Calculated properties

formula; space group; case; method; remark; result
copper manganese telluride Cu₂Mn₃Te₄; No. 60; -; r2SCAN meta-GGA; -; volume 23.1 Å³/atom
strontium tin bismuth arsenide SrSn₂Bi₂As₂; No. 166; -; r2SCAN meta-GGA; -; "density 6.86 g/cm³; energy above competing phases 28 meV/atom; cohesive energy 3.08 eV/atom; states at Fermi level 0.03 per eV per atom"
chromium tungsten oxide Cr₂W₂O₉; No. 14; -; r2SCAN meta-GGA; -; "largest atomic moment 2.26 μB; magnetisation 0.00 T; lead of parallel spins over the best other order -43.8 meV per magnetic atom"
RbNaHfTeO6; F-43m; -; HSE06 hybrid DFT; -; calculated band gap 4.45 eV
nickel aluminum zirconium nitride NiAl₂ZrN₄; No. 25; -; r2SCAN meta-GGA; -; volume 11.9 Å³/atom
ZrSnS3; Pnma; -; r2SCAN meta-GGA; -; electronic permittivity by r2SCAN 7.83
Al2 Ba1 O6 Te1; No. 31; -; r2SCAN meta-GGA; -; formation energy -2.58 eV/atom
Ir-Ga-Al compound Ir₄GaAl₂; No. 139; -; r2SCAN meta-GGA; -; "shear modulus 116 GPa; Young's modulus 302 GPa"
Cu3RuO4; P2/m; -; r2SCAN meta-GGA; -; "largest atomic moment 1.05 μB; magnetisation 0.13 T; size of the spin polarisation at Fermi level 88 %; lead of parallel spins over the best other order -31 meV per magnetic atom"
InTi2Se4; Fd-3m; -; r2SCAN meta-GGA; -; "density 5.19 g/cm³; energy above competing phases 73 meV/atom; cohesive energy 4.22 eV/atom; states at Fermi level 0.31 per eV per atom"
copper tantalum selenide Cu₂Ta₂Se₅; No. 164; -; r2SCAN+rVV10; -; "density 8.17 g/cm³; energy above competing phases 93 meV/atom; cohesive energy 4.90 eV/atom; states at Fermi level 0.52 per eV per atom"
Al6 Ge3 Mn4 Ni5 O24; No. 8; -; r2SCAN meta-GGA; -; "shear modulus 78 GPa; Young's modulus 206 GPa"
CaMn3Cu2; P6/mmm; -; r2SCAN meta-GGA; -; magnetic moment 0.58 μB/atom
lanthanum cobalt antimonide La₂CoSb₃; No. 11; -; r2SCAN+rVV10; the magnetic order is undecided; "largest atomic moment 2.02 μB; magnetisation 0.13 T; size of the spin polarisation at Fermi level 20 %; lead of parallel spins over the best other order 0.0 meV per magnetic atom"
Hf-W-Tc-Zn compound Hf₃W₂Tc₄Zn; No. 160; -; r2SCAN meta-GGA; the magnetic order is undecided; "largest atomic moment 0.14 μB; magnetisation 0.01 T; size of the spin polarisation at Fermi level 1 %"
nickel gallium arsenide Ni₃Ga₂As; No. 62; (011)-oriented surface, spin-paired calculation; DFT (PBEsol); -; work function 4.76 eV